Computed values

When the reaction Ta-N + H2S → Ta-SH + H-N of one molecule with one Ta-N bond in Ta3N5 (amorphous) (attack at the Ta of one TaN5 unit, on a typical 2.09 Å bond whose leaving N is shared by 4 Ta at 97°, 99° and 148° to it) is calculated with r²SCAN+rVV10 (remark: a learned potential made the glass; other bonds change too), the zero-point energy correction to the pre-reaction complex energy (relative to the free gas and the empty glass) is 0.13 eV.

We ran r²SCAN+rVV10 on the reaction Si-O + HBr → Si-Br + H-O of one molecule with one Si-O bond in amorphous SiO2 with one OH group to six Si (modelled as Si36O75H6) (at one 1.59 Å bond picked as typical, with the attacked Si bonded to 4 O, and the leaving O to 2 Si at an angle of 172° to the bond) (remark: the glass is a bond-switching model) and found that its zero-point energy correction to the pre-reaction complex energy (relative to the free gas and the empty glass) is 0.07 eV.